Calculated properties

[r²SCAN] Ba-Mg-Ag compound BaMg₃Ag (space group P6₃/mmc, no. 194): ωp = 3.88 eV, Fermi velocity vF (rms) = 4.58 ×10⁵ m/s, ρ·λ = 16.9 ×10⁻¹⁶ Ω m², minimum plasma frequency = 3.76 eV, maximum Drude plasma frequency = 4.09 eV, ρ × λ (best axis) = 16.3 ×10⁻¹⁶ Ω m²